r2SCAN+U gives NaLiMoF<sub>6</sub> (sodium lithium molybdenum fluoride) (space group C2/c) a hole effective mass at 5° from the a axis of 13 m_0.